crystal, space group, case, functional, remark, result
gaseous GeF2, -, name: difluorogermylene, G0W0@ωB97X-D3(BJ)//ωB97X-D3(BJ), not checked against measurements, "binding energy of the occupied level numbered 6 from the HOMO, degenerate sets counted once 36.2 eV"
CH3C(C)(O)O on Ir(100), -, -, r2SCAN+rVV10//rev-vdW-DF2, the same calculation in rev-vdW-DF2 missed its lab check, "formation energy referenced to gas-phase CH4, H2O and H2 3.83 eV"
non-crystalline In–Ga–Zn oxide with [In]:[Ga]:[Zn] = 3:1:1, -, "Ga atom (bonded to 5 O; 3.70 Å from the defect) at an O vacancy with one H 3.9 Å away (charge +1; as H on metal; the missing O was bonded to 1 In and 3 Zn; the metals nearest to the vacant site are Zn at 2.0 Å, Zn at 2.1 Å, Zn at 2.4 Å, In at 2.5 Å and In at 3.0 Å)", LAK on r2SCAN geometries, such values missed their lab check; a learned potential made the glass, ⁷¹Ga quadrupole coupling C_Q (eQV_zz/h) 15.0 MHz
chlorine-passivated Si(100)-2×1 surface with a single Cl on every dimer atom, -, "surface Si atom (bonded to 3 Si, and to C of the adsorbate; 1.9 Å below the adsorbate-free surface's top heavy atom) beside reacted AlMeCl2 (split into AlCl3 (with Cl from the slab, with no bond to the surface) and CH3 (on Si)), at a coverage of 0.85/nm²", HSE06 ΔSCF on r2SCAN+rVV10 geometries, "its lab check passed, but had no case like this; other products may be lower", BE(Si 2p3/2) relative to E_vac of the surface prior to adsorption (single-line experimental calibration) 105.35 eV; Si 2p3/2 BE shift from the substrate signal 0.28 eV
the aqueous cleavage of the Ge-Si bond of GeH2(SiH3)-SiH3 (a cluster model of SiGe) by HF2⁻, -, "2 further explicit waters, etchant at 1 mol/L, direct path with no adduct", r2SCAN-D4/SMD//B3LYP-D4, this method missed its lab check; ωB97M-V's barriers for Ge and SiGe are far above those from measured etch rates, "overall free-energy barrier ΔG‡ (25 °C, largest climb from the reactants or any earlier minimum) 153.7 kJ/mol; common logarithm of the transition-state theory (TST) rate per bond per second in 1 molar etchant at 25 °C -14.1"
α-cristobalite SiO2(101) with a single-silanol density of 4.9 nm⁻², -, "band of the bend of CH bonded to two C and Hf (mixed with the C-C stretch of CH bonded to two C and Hf; the 3rd highest in wavenumber of 5 such; 2 modes per cell) at the reacting site before the step O-Hf(C5H5)(OH)2* + H2O → O-Hf(OH)3* + CpH (earlier: HfCp(NMe2)3 binds at O-H and loses NMe2 as HNMe2, then H2O replaces the grafted group's NMe2 with OH, releasing HNMe2 (twice)), cell area 1.6 nm²", DFT-PBEsol, not checked against measurements, IR band intensity per simulation cell (electric field along the surface normal) 5.5 km/mol
β-Si3N4(0001) bearing 6.0 NH2 groups and 6.0 NH groups per nm², -, "reaction N-H* + SbCl3 → N-SbCl2* + HCl (first ligand exchange), 1.50 nm² surface cell", rev-vdW-DF2//r2SCAN+rVV10, not checked against measurements, "ΔE_ads before reaction (negative if bound) -1.18 eV; E_rxn (separated products vs. separated reactants) 0.42 eV; ΔE_rxn from the separated reactants to the separated products, at the most favourable site found 0.26 eV"
(V_O + H) near the interface of amorphous SiO2 with overlying orthorhombic Hf0.5Zr0.5O2(100), -, "z = 5.7 Å into amorphous SiO2, with z = 0 at interface 1", hybrid DFT (HSE06), one site in one model, "integrated spin density in charge state -1 0.00 Bohr magnetons; nearest-neighbor distance of the H atom, to Si, charge state -1 1.465 Å; IAO atomic charge of H for the defect in charge state -1 -0.16 e"
t-phase HfO2 (space group P42/nmc) with 6.25 cation% Sr and 12.5 cation% Nb, -, "unstressed, disorder represented by a single Hf26Nb4Sr2O64 quasirandom cell", r2SCAN+rVV10, "not checked against measurements; the tetragonal cell is distorted, and is tetragonal only on average", direction-averaged optical permittivity 4.79
"HfO2:Eu (Pca2₁, 18.8% cation-site substitution, 4.69% of O sites vacant for charge balance)", -, "unstressed, disorder represented by a single Hf26Eu6O61 quasirandom cell", r2SCAN+rVV10, the polar phase is strongly distorted; a more distorted form of the stress-free polar phase is lower, density ρ 9.798 g/cm³; ω_eff of the polar phonons 262 cm^-1
m-ZrO2, -, "scandium substituting for zirconium adjacent to scandium substituting for zirconium, charge -1, spin 1/2, about C1 symmetry, nucleus: O with 2 Sc at 2.15 to 2.19 Å and 1 Zr at 2.24 Å, with the most spin", hybrid DFT (HSE06), this charge is never the stable one, ¹⁷O principal hyperfine coupling constant (smallest in magnitude) 83.8 MHz; ¹⁷O HFC principal value A_ii (second largest in magnitude) 84.5 MHz; oxygen-17 hyperfine interaction tensor eigenvalue farthest from zero -297 MHz; core-polarisation term of the isotropic ¹⁷O HFCC 108 MHz
Mg in place of one Al atom 5.7 Å below the Al-terminated NiAl(100) surface, -, -, rev-vdW-DF2, this method missed its lab check on pure metals; the clean slab may be magnetic, Mg-for-Al substitution energy vs. solid magnesium and aluminum 0.86 eV
AlN(10-10) surface passivated with one fluorine atom on every top-layer aluminum and one hydrogen atom on every top-layer nitrogen, -, "etch step *Al + *NH2 + HBr(g) → *Al-Br + NH3(g) (HBr turning NH2 into NH3; once the site has reacted with 1 HBr), 0.93 nm² surface cell", r2SCAN+rVV10, the reference surface relaxed to a lower form, ΔZPE_ads (before reaction) 0.03 eV
SiCl4* → SiCl3* + Cl* step on Si-terminated NiSi2(111) at a CH2CHCH2 precoverage of 5.2 nm⁻², -, surface cell area 1.15 nm², r2SCAN+rVV10//rev-vdW-DF2, "the same calculation in rev-vdW-DF2 missed its lab check on clean surfaces' barriers; the surface itself rearranges; the layer has a lower arrangement that the search missed; the search may have missed a lower arrangement of the layer; the barrier may be too low, as DFT didn't follow the whole path", energy barrier for the surface reaction from the adsorbed initial state 2.53 eV
the reaction SiH3I* → SiH2I* + H* on Si-terminated Mo5Si3(110), -, -, r2SCAN+rVV10//rev-vdW-DF2, not checked against measurements, energy of reaction with all species adsorbed separately -0.78 eV
Si2N2O, Cmc21, "carbon substituting for nitrogen adjacent to carbon substituting for nitrogen, charge -1, spin 1/2, about C1 symmetry, nucleus: C with 3 Si at 1.78 to 1.80 Å, part of the defect and with the most spin", r2SCAN on HSE06 geometries, in a test radical the isotropic part was over 25% off the all-electron value, ¹³C Fermi contact term a 85.2 MHz; ¹³C anisotropic hyperfine parameter b (A∥ = a + 2b) 56.5 MHz
Cl on O's site in amorphous In-Ga-Zn oxide (In:Ga:Zn = 1:4:1), -, "Fermi level at the conduction band minimum, against ½Cl2 and ½O2", hybrid DFT (HSE06), "a learned potential made the glass; not checked against measurements; some of its traps are shallow in r2SCAN, and may ionise in a larger cell", SD of E_form over sites (charge state -1) 0.19 eV
the reaction SiHCl* → SiH* + Cl* on Si/Ti-terminated C54-TiSi2(131) (axes a < b < c), -, -, rev-vdW-DF2, not checked against measurements, energy of reaction with all species adsorbed separately -0.63 eV
aqueous cleavage of the Sc-N bond of ScF2(H2O)-NHSc(OH)2(H2O) (a cluster model of ScN) by H2O2 (keeping its O-O bond), -, "pathway with the entering group first bound to the metal, at 1 M etchant with 3 more explicit waters", PBE0-D3(BJ)/SMD//B3LYP-D4, "this method missed its lab check; includes the metal's uptake of water; the metal may hold too few waters; forms with a further bridge, which can be much lower, were left out", "Gibbs free energy of association of the separated reactants into the reactant complex at 25 °C -61.7 kJ/mol; ΔG‡(TS1) vs. separated reactants (Sc–O formation + H transfer, 25 °C) -32.9 kJ/mol; G_rel of the intermediate after coordination of a new non-water ligand to the metal and before bond cleavage (25 °C, reference: separated reactants) -73.6 kJ/mol; free-energy change from the separated reactants to the second transition state (Sc–N bond scission accompanied by hydrogen transfer) at 25 °C -36.6 kJ/mol; G(product complex) − G(separated reactants) at 25 °C -135.8 kJ/mol"
CF2C(O)CC(CF3)O* dissociating to CF2C(O)CC(CF2)O* + F* on Al/Cu-terminated η2-CuAl(001) (b < c < a), -, -, rev-vdW-DF2, not checked against measurements, energy of reaction with all species adsorbed separately -1.25 eV
an intermediate of the gas-phase ligand exchange Hf(N(CH3)2)3Cp + BH3 → HfH(N(CH3)2)2Cp + BH2N(CH3)2, -, "singlet, with both the old and the new bonds", ωB97X-D3(BJ), -, B–N distance (bond formed in the reaction) 1.55 Å; B-N MBO (bond formed on reaction) 0.83
H3PO4 attack on a Ti(OH)3-OTi(OH)3 cluster representing TiO2 with Ti–O bond rupture in aqueous medium, -, "pathway with the entering group first bound to the metal, at 1 M etchant with 4 more explicit waters", ωB97M-V/SMD//B3LYP-D4, "this method missed its lab check; a lower path may exist; the metal has fewer neighbors than in many solids, so may react far more easily than its film; the metal may hold too few waters; ωB97M-V's barriers on metals are below measured ones; forms with a further bridge, which can be much lower, were left out", gas-phase ΔE_el part of the activation Gibbs energy at 25 °C 94.8 kJ/mol; contribution of implicit solvation to the free energy of activation at 25 °C -45.9 kJ/mol; zero-point vibrational energy (ZPVE) contribution to the Gibbs energy of activation at 25 °C -2.6 kJ/mol; thermal enthalpy correction to ΔG‡ (excluding ZPE) at 25 °C -1.1 kJ/mol; −TΔ‡S (25 °C) 1.3 kJ/mol
zircon (ZrSiO4), -, "fluorine substituting for oxygen adjacent to a zirconium-site vacancy, charge 0, spin 1/2, about C1 symmetry, nucleus: O with 1 Si at 1.61 Å and 2 Zr at 2.14 to 2.28 Å, 2.71 Å from the atom with the most spin", DD-PBE0 on HSE06 geometries, this charge is never the stable one, ¹⁷O A_iso -1.08 MHz; uniaxial hyperfine constant b of the oxygen-17 nucleus (A∥ = a + 2b) -4.14 MHz; Voronoi atomic spin population ρ 0.020 electrons
germanium interstitial in amorphous In2O3, -, "+4 charge state, Fermi level at the middle of the gap, averaged over supercells using the most stable site in each", DD-PBE0 on r2SCAN geometries, not checked against measurements; a learned potential made the glass, solution energy referenced to the isolated Ge atom -9.40 eV
nickel interstitial in amorphous Zn2SiO4, -, "most stable site in each amorphous cell, cell-averaged", r2SCAN+rVV10 on r2SCAN geometries, not checked against measurements; a learned potential made the glass; charge or spin leaves the guest in some cells; inside a band, trap level E_t − E_v (−/0) 2.83 eV
PtSSe (Se-Pt-S from the bottom) on HfS2 bilayer sliding from AbC AcB to AbC BaC stacking, -, "stacking notation starts at the bottom, capitals mark anions, common in-plane lattice imposed on the layers", DFT (LDA), not checked against measurements; the LDA lacks long-range dispersion, E_b in AbC AcB stacking 12.30 meV/Å^2
"aqueous conversion of [Sr(H3SiO4)(OH)(H2O)6] (distorted dodecahedral, singlet, ligand bound by 1 OH, protonated at O ×2 and coordinated O) to [Sr(H2SiO4)(H2O)6] (dodecahedral, singlet, ligand bound by 2 O, protonated at O ×2)", -, "balanced by liquid water; ligand, in any protonation state: silicate", r2SCAN-D4/SMD//B3LYP-D4 with no outer waters, not checked against measurements, standard Gibbs energy change at 25 °C 8.0 kJ/mol
non-crystalline ZnSnO3, -, "reaction Sn-O + NH3 → Sn-NH2 + H-O of one molecule with one Sn-O bond, at one 1.96 Å bond between the attacked Sn (bonded to 5 O) and the leaving O (bonded to 1 Sn and 2 Zn, at 110° and 112° to the bond), selected for its low transition state", rev-vdW-DF2 on r2SCAN+rVV10 geometries, not checked against measurements; a learned potential made the glass; other bonds change too; the search is unsure in glasses with a metal; includes a lasting rearrangement of the glass, energy of the pre-reaction complex relative to the gas-phase molecule and the bare glass 0.69 eV
In-Ga-O in the amorphous phase (In:Ga at. ratio 1:2), -, "O atom (bonded to 1 In and 2 Ga; 3.81 Å from the defect) at interstitial H (charge +1; as a hydroxyl; nearest metals Ga at 2.5 Å, In at 2.6 Å, Ga at 2.6 Å, In at 2.7 Å and In at 2.9 Å)", HSE06 on r2SCAN geometries, such values missed their lab check; a learned potential made the glass, C_Q (e²qQ/h) of ¹⁷O 5.10 MHz
Mg at the Ir/TiN coincidence phase boundary with (111) planes facing each other and N-terminated TiN, -, "1 solute per 1.02 nm², 16:13 surface unit cell match, twist angle 13.9°, TiN strain 0.8% and 0.8%", DFT-PBEsol, "the same calculation in r2SCAN missed its lab check; an idealized interface, with no sites tried inside the TiN", "Rice-Wang strengthening energy per solute atom (positive = strengthening, negative = embrittling), solute remaining on the TiN surface -0.17 eV"
reaction HfH(NH2)(Cp)* → Hf(NH2)(Cp)* + H* on Hf/N-terminated HfN(100), -, -, harmonic transition-state theory on rev-vdW-DF2, this method missed its lab check on barriers, log10 of the rate constant of the forward reaction in s⁻¹ at 200 °C 2.7; log10 of the rate constant of the forward reaction in s⁻¹ at 300 °C 4.5; log10 of the rate constant of the forward reaction in s⁻¹ at 400 °C 5.8; log10 of the reverse reaction rate per site in s⁻¹ at unit coverages and 300 °C 9.3
In-Ga-O in the amorphous phase (In:Ga at. ratio 2:1), -, "O atom (bonded to 3 In and 1 Ga; 3.28 Å from the defect) at an O vacancy with one H 2.6 Å away (charge -1; as H on metal; the missing O was bonded to 2 In and 1 Ga; the metals nearest to the vacant site are In at 1.4 Å, In at 1.9 Å, Ga at 2.2 Å, In at 3.4 Å and In at 3.4 Å)", HSE06 on r2SCAN geometries, "such values missed their lab check; a learned potential made the glass; metals trap two of the electrons, and in HSE06 such forms are almost never as stable as charge +1", C_Q (e²qQ/h) of ¹⁷O 2.63 MHz